Calculated properties

crystal	system	theory	remark	result
gaseous PtOCl	name: chlorooxoplatinum	ωB97M-V//ωB97X-D3(BJ)	not checked against measurements; a ground state's spin is unsure; spin-contaminated	vertical ionization potential 10.54 eV; adiabatic ionization energy (AIE) 10.53 eV; vertical electron affinity 3.03 eV; adiabatic electron affinity EA_ad 3.57 eV
gaseous ZnEt2(SMe2)	name: (dimethyl sulfide)diethylzinc	PBE0-D3(BJ)//ωB97X-D3(BJ)	not checked against measurements	vertical ionization potential 7.79 eV; adiabatic ionization energy (AIE) 7.00 eV